According to Boltzmann equation in the hybrid HSE06, monoclinic AgCdGaTe3 (No. 8) (temperature: 300) has an average κL at 300 K (HSE06, BTE) of 2.25 W/m-K, a smallest principal value of the HSE06 BTE lattice thermal conductivity tensor at 300 K of 2.10 W/m-K, an anisotropy factor κ_lat(max)/κ_lat(min) at T = 300 K from the BTE with the HSE06 hybrid functional of 1.15, a mean relative phonon linewidth at 300 K (BTE, HSE06) of 2.91 % and a ratio of coherences' conductivity κC to total lattice thermal conductivity at 300 K (Boltzmann equation, HSE06) of 2.79 %.
At the HSE06 level, YZrONS (P-3m1) (temperature: 300) shows a HSE06 lattice thermal conductivity κ_lat in the c direction at 300 K from the phonon Boltzmann equation of 8.02 W/m-K.
At the Boltzmann equation in r2SCAN+rVV10 level, TlSbTe2 (P21/c) (temperature: 300) shows an average κ_lat (r2SCAN+vdW, 300 K) of 0.42 W/m-K, a smallest eigenvalue of the κL tensor at 300 K (r2SCAN-BTE) of 0.27 W/m-K, a lattice thermal conductivity anisotropy ratio κ_max/κ_min at 300 K (BTE, r2SCAN) of 2.10, a mean relative phonon linewidth at 300 K (BTE, r2SCAN) of 6.23 % and a relative coherence contribution to the lattice thermal conductivity at 300 K (BTE, r2SCAN) of 32.45 %. Experiment gives TlSbTe2 (α-NaFeO2 type, R-3m) a thermal conductivity of 0.6 W/(m K) (lattice part).
According to r2SCAN+U, orthorhombic MnFeO3 (No. 73) has an average volume per atom of 10.5 Å³/atom.
According to r2SCAN, LaFe6Ni2TlSb24 (R-3) (temperature: 300) has a κL,c(300 K) from DFT (r2SCAN) + phonon BTE of 2.55 W/m-K.
At the r2SCAN level, triclinic K2NaAlGeS5 (No. 1) shows a net magnetic moment μ of 0.00 μB/atom.
According to r2SCAN with the gap of HSE06, with independent particles, monoclinic BaMgThTiO6 (No. 7) has a largest principal static electronic refractive index n(0) of 2.11 and an E0 (Wemple-DiDomenico model) of 8.9 eV.
According to r2SCAN, the (001) facet of monoclinic Gd4Al4O11 (No. 6) has a surface energy γ of 1.55 J/m².
At the r2SCAN level, cubic Mn2WSi (No. 225) shows an average volume per atom of 11.9 Å³/atom.
At the r2SCAN+rVV10 level, tetragonal Y5GeTe4 (No. 87) shows a bulk modulus B0 of 67 GPa.
According to HSE06, MgBeSe2 (Pna21) has a theoretical Eg of 4.16 eV.
At the HSE06 level, monoclinic ordered MgIn2Se1.5S2.5 (No. 8) shows a theoretical Eg of 1.45 eV.
At the r2SCAN level, monoclinic ordered Cs0.5Rb0.5CdAlTe3 (No. 15) shows a net magnetic moment μ of 0.00 μB/atom.
At the r2SCAN level, tetragonal ordered Hg0.5Zn0.5BeS2 (No. 121) shows a formation energy per atom of -0.84 eV/atom.
According to r2SCAN, the (100) facet of orthorhombic ordered Hf0.5Zr0.5Si (No. 38) has a surface energy γ of 1.89 J/m².
According to HSE06, monoclinic Mn3GeO8 (No. 12) has a maximum local magnetic moment of 2.56 μB, a spontaneous magnetization of 0.00 T and a magnetic energy difference ΔE = E_other − EFM (lowest-energy other order) of -18 meV per magnetic atom.
According to phonons alone in PBEsol, with the spins held in order, at 300 K, tetragonal MnCoAl2 (No. 139) has a phonon contribution to the electrical resistivity at 300 K of 34.95 μΩ cm and an electronic mean free path ℓ (300 K, phonon scattering only) of 5.1 nm.
At the Boltzmann equation in r2SCAN level, orthorhombic ordered K0.75Li0.25Si (No. 62) (temperature: 300) shows an isotropic average of the lattice thermal conductivity at 300 K at the r2SCAN level of 0.57 W/m-K, a smallest eigenvalue of the κL tensor at 300 K (r2SCAN-BTE) of 0.54 W/m-K, a lattice thermal conductivity anisotropy ratio κ_max/κ_min at 300 K (BTE, r2SCAN) of 1.10, a mean relative phonon linewidth at 300 K (BTE, r2SCAN) of 4.90 % and a relative coherence contribution to the lattice thermal conductivity at 300 K (BTE, r2SCAN) of 35.00 %.
According to HSE06, trigonal Th2N2S (No. 164) has a theoretical minimum direct band gap of 2.59 eV, a theoretical fundamental gap including spin–orbit effects of 2.32 eV, a ρ_calc of 9.07 g/cm3 and an energy relative to the most stable decomposition products of -294 meV atom⁻¹. In the lab, Th2N2S (P-3m1) shows a density of 9.04 g/cm³ (Ce2O2S type, X-ray density, X-ray diffraction).
According to PBEsol, SmAuBi2 (P4/nmm) has a ρ_calc of 12.36 g/cm3 and an electronic density of states at the Fermi level N(EF) of 0.34 per eV per atom.
At the r2SCAN+U level, V2WO6 (Pbcn) shows a formation energy per atom of -2.40 eV/atom.
At the r2SCAN+rVV10 level, monoclinic RaAs2O6 (No. 5) shows a net magnetic moment μ of 0.00 μB/atom.
At the r2SCAN+rVV10 level, sulvanite-type Cu3VTe4 (P-43m) (temperature: 300) shows a max. principal κL (300 K, BTE, r2SCAN) of 6.91 W/m-K, a lattice contribution to the thermal conductivity at 300 K (directional average, single isotope per element, r2SCAN + BTE) of 7.06 W/m-K, a four-phonon contribution to the total scattering rate of heat-carrying phonons at 300 K (BTE, r2SCAN) of 11.9 %, a MFP below which phonons contribute 50% of κ_lat at 300 K (r²SCAN, BTE) of 109.6 nm, an aa component of the lattice thermal conductivity tensor at 300 K (BTE with r2SCAN force constants) of 6.91 W/m-K and a lattice thermal conductivity along the b axis at 300 K (BTE, r2SCAN) of 6.91 W/m-K.
According to r2SCAN+rVV10, orthorhombic Cs2(NO3)Br (No. 62) has a formation energy per atom of -1.38 eV/atom.